DFT results

Pb₆SnSe₇ in R3̄ by rSCAN (remark: doubtful) → mean electron effective mass 0.12 m_e
CSiO₄ in I4₁md, +2.4% uniaxial strain along [110] by r2SCAN → mean electron effective mass 0.48 m_e
AuCrS2 in R-3m by r2SCAN → mean electron effective mass 0.55 m_e
ordered In₀.₂₅Al₀.₇₅N in Pm, +4.5% biaxial strain in the (001) plane by PBE → mean electron effective mass 0.20 m_e
WMoSTe₃ in P3m1, +2% uniaxial strain along [11-20] by LDA (remark: doubtful: the gap is so narrow that the bands may be inverted) → mean electron effective mass 0.57 m_e
B₂NP in Cm, +0.75% biaxial strain in the (001) plane by GFN1-xTB (tight binding) → mean electron effective mass 0.78 m_e
Al₃As₂Sb in P3m1, +3% shear strain between [11-20] and [1-100] by PBE → mean electron effective mass 0.09 m_e
Ba3ZrTi2O9 in P4mm, at 15 GPa by PBEsol → mean electron effective mass 0.58 m_e